First-principles data

GGA-PBE predicts that trigonal HfZrSnO₆ (P3m1) has an electron effective mass of 0.68 electron masses. r²SCAN gives trigonal Cd₄Hg₂S₃Se₃ (P3m1) an electron effective mass of 0.06 electron masses. GGA-PBEsol gives tetragonal SrAl₂HfO₆ (P4/mmm) an electron effective mass of 0.55 electron masses. PW91 predicts that tetragonal CaGa₂Se₄ (I4̄) has an electron effective mass of 0.25 electron masses. rev-vdW-DF2 predicts that monoclinic Ni₂Cl₃Br (C2/m) ((001) biaxial strain, ε∥ = +3%, ε⊥ = 0) (remark: doubtful) has an electron effective mass of 1.27 electron masses. GGA-PBE predicts that monoclinic PbCd₂S₃ (Cc) (under uniaxial strain of -3.6% in the [010] direction) has an electron effective mass of 0.62 electron masses. r²SCAN predicts that monoclinic Ge₃Si₃N₈ (Cc) (biaxial ε∥ = -0.75%, (001) plane) has an electron effective mass of 0.37 electron masses. PBE+D3(BJ) predicts that HgZnS2 (P63mc) (+2.25% uniaxial strain along [1-100]) has an electron effective mass of 0.08 electron masses. PBE+D3 gives trigonal SnSi₅C₆ (P3m1) (biaxial ε∥ = +0.75%, (0001) plane) an electron effective mass of 0.41 electron masses. mBJ predicts that Al2B2N3As (Pmm2) (at 2 GPa) has an electron effective mass of 0.49 electron masses. PW91 gives Au8O3S (P-42m) (+1.6% biaxial strain in the (001) plane) an electron effective mass of 0.61 electron masses. PBE+D3(BJ) predicts that hexagonal Al₂NP (P6̄m2) has an electron effective mass of 0.13 electron masses. r²SCAN gives orthorhombic ZnSiN2 (Pna21) (+0.5% uniaxial strain along [100]) an electron effective mass of 0.34 electron masses. GGA-PBEsol predicts that orthorhombic Na₂GeO₃ (Cmc2₁) (external pressure of 10 GPa) has an electron effective mass of 0.42 electron masses. PBE+D3(BJ) predicts that orthorhombic LiInS₂ (Pmmm) (remark: doubtful: the gap is so narrow that the bands may be inverted) has an electron effective mass of 0.55 electron masses. LAK predicts that beta-Sn₃N₄ (P6₃/m) has an electron effective mass of 0.12 electron masses.